First-principles data

With HSE06, we obtain for a (11-20) slab of CuSrAs (about 8 Å thick (on the ordered crystal's own axes)) a calculated electronic band gap of 0.91 eV.
With HSE06, we obtain for a 2D sheet of NbTe2 a calculated electronic band gap of 0.00 eV.
Calculations on tetragonal Ni2Fe3Mn in #99 with HSE12s yield a calculated electronic band gap of 0.00 eV.
Calculations on the (100) surface of Zr2Ta3Ge4 in P21/c (13.0 Å film) with HSE12 yield a calculated electronic band gap of 0.00 eV.
With HSE12, we obtain for the (11-20) surface of MgCdSSe in P3m1 (10.4 Å film) a calculated electronic band gap of 3.51 eV.
With r2SCAN, we obtain for tetragonal KHI2 in #140 a calculated electronic band gap of 4.20 eV.
Calculations on Co2ZrGe2 in I4/mmm with r2SCAN-L yield a calculated electronic band gap of 0.00 eV.
Calculations on orthorhombic NiHfGe(100) in #62 (9.7 Å film) with r2SCAN yield a calculated electronic band gap of 0.00 eV.
With r2SCAN, we obtain for rhombohedral Hf2CSe(11-20) in #160 (5.1 Å film) (remark: doubtful: the gap is so narrow that the bands may be crossed or inverted) a calculated electronic band gap of 0.05 eV.
Calculations on tetragonal MnBa2O4 in #139 with PBEsol (remark: not the ground state) yield a calculated electronic band gap of 0.00 eV.
With HSE06, we obtain for tetragonal Ag8Pt(001) in #139 (8.0 Å film) a calculated electronic band gap of 0.00 eV.
Calculations on orthorhombic Au3Rb5O2(100) in #55 (7.3 Å film) with r2SCAN yield a calculated electronic band gap of 1.08 eV.
With HSE03+SOC, we obtain for monoclinic Mo3W2Nb2(100) in #12 (9.9 Å film) a calculated electronic band gap of 0.00 eV.
With HSE06, we obtain for Hg4ZnS5 in I-4m2 a calculated electronic band gap of 0.82 eV.
Calculations on orthorhombic AlIn2N2As(100) in #44 (9.2 Å film) with SOGGA yield a calculated electronic band gap of 0.46 eV.
With HSE06, we obtain for tetragonal PtCs2H4(100) in #136 (9.1 Å film) a calculated electronic band gap of 3.93 eV.
Calculations on a (100) slab of PtNb (about 9 Å thick, with V for the outermost Nb) with HSE06 yield a calculated electronic band gap of 0.00 eV.
Calculations on orthorhombic SrSiO3(010) in #33 (5.6 Å film) with HSE06 yield a calculated electronic band gap of 5.00 eV.
With HSE06, we obtain for Mn2Co3Al in Cmmm a calculated electronic band gap of 0.00 eV.
With r2SCAN, we obtain for orthorhombic Ni5Ir in #38 a calculated electronic band gap of 0.00 eV.
With HSE06, we obtain for SrCa3Zn2 in P4/mmm a calculated electronic band gap of 0.00 eV.
Calculations on monoclinic GaAlS2F2 in #6 with HSE06+D3 yield a calculated electronic band gap of 5.00 eV.
Calculations on cubic AgAuYCa(110) in #216 (7.6 Å film) with rMS-RPBEl yield a calculated electronic band gap of 0.00 eV.
Calculations on hexagonal Pd2RhY3Mg3(10-10) in #189 (6.3 Å film) with r2SCAN+D3(BJ)-ATM yield a calculated electronic band gap of 0.00 eV.